Calculations on Mn(NH3)2Br2 (C2/m) with r²SCAN+U+rVV10 yield a formation energy relative to the convex hull of 0.0 meV atom⁻¹ and a crystal density of 2.96 g/cc.